Formula	Space group	Case	Theory	Remark	Result
B5N4As	Imm2	Al substituting for B (next to 3 N), 1 in 25	GFN1-xTB (tight binding)	doubtful: the cell isn't fully relaxed	density of states within about 0.4 eV of the Fermi level 0.000 states/eV per atom
Hf8Si	I4/mmm	-	PET-OMat-S (machine-learned potential)	-	volume 21.1 Å³/atom
AuLaO	P4/nmm	-	r2SCAN+D3(BJ)-ATM	-	volume 20.4 Å³/atom
Al6Ni5Pt	Pmmm	neutral O interstitial, 24-site supercell, all Δμ = 0 relative to the elemental phases	r2SCAN+rVV10	-	formation energy -1.38 eV